| formula | system | method | remark | result |
|---|---|---|---|---|
| wurtzite GaN with Sr on 4.17% of the cation sites and Ti on 4.17% of the cation sites | stress-free, one quasi-random Ga44Sr2Ti2N48 cell, lowest unconstrained path found for polarization reversal in 48 formula units | HSE06 on r2SCAN+rVV10 geometries | - | calculated band gap (at the transition state) 2.8 eV |
| layered hexagonal (held flat) AlN with Mg on 16.7% of the cation sites and Zr on 16.7% of the cation sites | clamped to the wurtzite phase's (0001) plane at +3% biaxial strain, one quasi-random Al32Mg8Zr8N48 cell | GGA-PBEsol | the same calculation in HSE06 missed its lab check | calculated band gap (counting any defect levels) 0.7 eV |